Simulation summary

Crystal	Space group	System	Theory	Result
InI	-	sheet, +0.8% biaxial strain in its plane	GGA-PBEsol	electron band mass 0.21 m₀
monoclinic ReMoN2O2	Pc, no. 7	-	CHGNet 0.3.0 (machine-learned potential)	bulk elastic modulus 205 GPa